Computed values

MnMoV₂ [Fm3̄m]
functional: DFT-r2SCAN
Curie point temperature: 1470 K
magnetic ordering temperature in the mean-field approximation: 2120 K
Weiss temperature: -3160 K
bandwidth of the spin-wave dispersion: 1060 meV

CdCs₂F₅K [Immm]
functional: DFT-r2SCAN
hole effective mass along the a axis: 0.67 m0

O₆Sr₂VY [C2/m]
functional: r2SCAN shifted to the HSE06 gap
refractive index for 589 nm light polarised parallel to the b-axis: 2.34
refractive index (589 nm, 17° from c): 2.34
refractive index for 589 nm light polarised at an angle of 53° to the a-axis: 2.36

RhSbS3 [P21/m]
functional: r2SCAN+rVV10 shifted to the HSE06 gap
refractive index nearly perpendicular to (100) at a wavelength of 589 nm: 3.68
refractive index for 589 nm light polarised parallel to the b-axis: 4.27
refractive index (589 nm, 10° from c): 4.35

Au₃LaSr₂ [Cmmm]
functional: DFT-r2SCAN
Sr-4d N(EF) per eV per Sr atom: 0.67
La-5d N(EF) per eV per La atom: 1.07
La-4f N(EF) per eV per La atom: 0.14
Au-5d N(EF) per eV per Au atom: 0.070

Br₈Ca₃Mn [R3̄m]
functional: r2SCAN+U+rVV10
conduction-band effective mass: 0.76 m0

AlGe₂Y₂ [P4/mbm]
functional: DFT-r2SCAN
⟨q_Bader⟩(Y): 1.52 e
⟨q_Bader⟩(Al): 0.48 e
⟨q_Bader⟩(Ge): -1.76 e

Bi₂Cs₂LiTl [Ibam]
functional: r2SCAN+rVV10
real part ε1 of the complex permittivity for 633 nm light: 5.2
imaginary part of the dielectric function at 633 nm: 8.6

Y₂WO₆ (yttrium oxytungstate) [P2₁2₁2₁]
functional: DFT-HSE06
calculated bandgap energy: 4.83 eV

K2NaPuF6 [P21/c]
functional: r2SCAN+U
onset of opposite-spin states below the top of the valence band: 4.40 eV
CBM offset between the two spin channels: 0.61 eV

KIrF₆ (potassium hexafluoroiridate(V)) [R3̄]
functional: DFT-r2SCAN
maximum spin moment within an atomic sphere: 0.90 μ_B

Ba2V2Te2O11 [P21/m]
functional: DFT-r2SCAN
electron effective mass along the b axis: 8.2 m0
electron effective mass along a: 14 m0